Computed values

crystal & method & shortest adsorbate-to-substrate O–Rh bond distance [angstrom] & longest intra-adsorbate O-C bond length [angstrom] & internal C-H bond length of the adsorbate [angstrom] & internal O-H bond length of the adsorbate [angstrom] \\
\hline
HCOOH adsorbed on Rh(211) & rev-vdW-DF2 & 2.13 & 1.31 & 1.10 & 1.02 \\